{"compound": "ZnGeAs2 (100) on top of SrBi2Ta2O9 (100)", "method": "r2SCAN+rVV10 with HSE06 band edges", "hole barrier from ZnGeAs2 into SrBi2Ta2O9 [eV]": 3.47, "electron barrier from SrBi2Ta2O9 into ZnGeAs2 [eV]": 0.755}
{"compound": "InSb (110) on top of cubic La2O3 (110)", "method": "r2SCAN+rVV10 with HSE06 band edges", "hole barrier from InSb into La2O3 [eV]": 2.03, "electron barrier from La2O3 into InSb [eV]": -2.79}
{"compound": "CdTe (110) on top of SnSe2 (0001)", "method": "r2SCAN+rVV10 with HSE06 band edges", "hole barrier from CdTe into SnSe2 [eV]": 0.828, "electron barrier from SnSe2 into CdTe [eV]": 0.851}
{"compound": "P-4m2 AlInAs2(112) [zincblende (110)] on Fd-3m MgAl2O4(100), fit 4", "method": "r2SCAN+rVV10 with HSE06 band edges", "hole barrier from AlInAs2 into MgAl2O4 [eV]": 2.86, "electron barrier from MgAl2O4 into AlInAs2 [eV]": -3.01}
{"compound": "Ag2SO4 (011) on top of IrP3 (110)", "method": "r2SCAN+rVV10 with HSE06 band edges", "hole barrier from Ag2SO4 into IrP3 [eV]": -2.36, "electron barrier from IrP3 into Ag2SO4 [eV]": 0.106}
{"compound": "AlSb (110) on top of MgSc2S4 (110)", "method": "r2SCAN+rVV10 with HSE06 band edges", "hole barrier from AlSb into MgSc2S4 [eV]": 2.20, "electron barrier from MgSc2S4 into AlSb [eV]": 1.14}
{"compound": "Ibam Ba2ZnAs2(010) on P63mc CdS(11-20)", "method": "r2SCAN+rVV10 with HSE06 band edges", "hole barrier from Ba2ZnAs2 into CdS [eV]": 0.667, "electron barrier from CdS into Ba2ZnAs2 [eV]": -0.408}
{"compound": "R-3 MgPSe3(0001) on Fd-3m Si(111)", "method": "r2SCAN+rVV10 with HSE06 band edges", "hole barrier from MgPSe3 into Si [eV]": -1.59, "electron barrier from Si into MgPSe3 [eV]": 0.292}
{"compound": "rhombohedral CuAlO2 (01-12) on top of BaZnF4 (010)", "method": "r2SCAN+rVV10 with HSE06 band edges", "hole barrier from CuAlO2 into BaZnF4 [eV]": 4.41, "electron barrier from BaZnF4 into CuAlO2 [eV]": 0.739}
{"compound": "Cu2O (110) on top of FeSi (110)", "method": "r2SCAN+rVV10 with HSE06 band edges", "hole barrier from Cu2O into FeSi [eV]": -0.464, "electron barrier from FeSi into Cu2O [eV]": 0.0328}
{"compound": "trigonal Si3N4 (10-10) on top of ScAuSn (110)", "method": "r2SCAN+rVV10 with HSE06 band edges", "hole barrier from Si3N4 into ScAuSn [eV]": -2.58, "electron barrier from ScAuSn into Si3N4 [eV]": 3.41}
{"compound": "P63/mmc GaSe(0001) on F-43m GaP(111)B", "method": "r2SCAN+rVV10 with HSE06 band edges", "hole barrier from GaSe into GaP [eV]": -1.11, "electron barrier from GaP into GaSe [eV]": -1.53}